## bare W(110), reaction [C6H5N]H* + Mo(NtBu)2(NMe2)2 → [C6H5N]Mo(NtBu)2(NMe2)* + HNMe2 (Mo(NtBu)2(NMe2)2 = bis(tert-butylimido)bis(dimethylamido)molybdenum) at a full inhibitor layer of aniline (bound by aniline → C6H6N* + ½ H2; 2.7 per nm²), less one molecule per cell,, 1.48 nm² cell
r²SCAN+rVV10 results
Bader charge on the reacting H atom in the transition state: 0.49 e
Bader charge on the reacting Mo atom in the transition state: 2.18 e

## native oxide of molybdenum, modeled as amorphous MoO3 with 4.1 OH per nm², reaction C2H5O* + H2O → EtOH + OH* at a full inhibitor layer of ethanol (bound by EtOH + OH* → C2H5O* + H2O; 3.4 per nm²), cell footprint 1.46 nm²
r²SCAN+rVV10 results
remark: one patch of a glass that a learned potential made
Bader charge on the reacting H atom in the transition state: 0.65 e

## GaN(0001), with OH on three in four of the top Ga atoms and H2O on the rest, reaction O-H* + MoO2Cl2 → O-MoOCl2(OH)*, 1.05 nm² cell
r²SCAN+rVV10 results
remark: other bonds change too; the polar slab has an unscreened field; the slab has a lower form
Bader charge on the reacting H atom in the transition state: 0.65 e
Bader charge on the reacting Mo atom in the transition state: 2.63 e

## a-HfO2 with an OH site density of 6.7 sites/nm², reaction [C6H5O3P]H* + Hf(NMe2)4 → [C6H5O3P]Hf(NMe2)3* + HNMe2 (Hf(NMe2)4 = tetrakis(dimethylamido)hafnium) at a full inhibitor layer of phenylphosphonic acid (bound by PhPO3H2 + OH* → PC6H5O3* + H* + H2O; 3.3 per nm²), cell footprint 1.19 nm²
r²SCAN+rVV10 results
remark: one patch of a glass that a learned potential made
Bader charge on the reacting H atom in the transition state: 0.59 e
Bader charge on the reacting O atom in the transition state: -1.47 e
Bader charge on the reacting Hf atom in the transition state: 2.40 e
Bader charge on the reacting N atom in the transition state: -1.26 e

## wurtzite CoO(0001) with 5.7 bridging OH per nm² (a model of cobalt's native oxide), reaction [C4H9O3P]H* + MoCl5 → [C4H9O3P]MoCl4* + HCl at a full inhibitor layer of butylphosphonic acid (bound by BuPO3H2 → PC4H10O3* + H*; 2.8 per nm²), 1.40 nm² cell
r²SCAN+rVV10 results
remark: an unconfirmed saddle; its electronic state is in doubt
Bader charge on the reacting H atom in the transition state: 0.46 e
Bader charge on the reacting Mo atom in the transition state: 2.02 e
Bader charge on the reacting Cl atom in the transition state: -0.52 e

## amorphous RuO2 film on Ru(0001) bearing 3.8 OH/nm² (model of the native oxide on Ru), reaction C5H7O2* + H* → Hacac at a full inhibitor layer of acetylacetone (enol) (bound by Hacac + OH* → C5H7O2* + H2O; 2.5 per nm²), cell footprint 1.57 nm²
r²SCAN+rVV10 results
remark: a structure isn't fully relaxed; its electronic state is in doubt; one patch of a glass that a learned potential made; other bonds change too
Bader charge on the reacting H atom in the transition state: 0.65 e

## TiN(111), with a full layer of NH in the places of the next N, reaction N-H* + Hf(OtBu)4 → N-Hf(OtBu)3* + tBuOH (Hf(OtBu)4 = tetrakis(tert-butoxo)hafnium), 1.47 nm² cell
r²SCAN+rVV10 results
remark: the saddle covers only part of the step
Bader charge on the reacting H atom in the transition state: 0.41 e
Bader charge on the reacting Hf atom in the transition state: 2.66 e
Bader charge on the reacting O atom in the transition state: -1.24 e

## a-Al2O3 with an OH site density of 7.2 sites/nm², reaction C7H18NO3Si* + H* → C7H19NO3Si at a full inhibitor layer of (3-aminopropyl)triethoxysilane (bound by APTES + H* → SiC7H18NO2* + C2H6O; 0.9 per nm²), cell footprint 1.11 nm²
r²SCAN+rVV10 results
remark: one patch of a glass that a learned potential made; the slab has a lower form
Bader charge on the reacting H atom in the transition state: 0.64 e
Bader charge on the reacting N atom in the transition state: -1.19 e